DFT results

DFT-HSE06 run on monoclinic HfO2 in P21/c, Ta on Hf's site next to Y on Hf's site finished: magnetic moment (q = +1) = 1 μB, magnetic moment (q = 0) = 0 μB, magnetic moment (q = -1) = 1 μB, magnetic moment (q = -2) = 2 μB